epsilon-TiH2 (space group I4/mmm) by DFT-LDA (remark: doubtful) => ⟨v_F⟩ 2.239 10⁵ m/s
LaBi2O4Cl (space group P4/mmm) by rVV10 => atomic volume 18.3 Å³/atom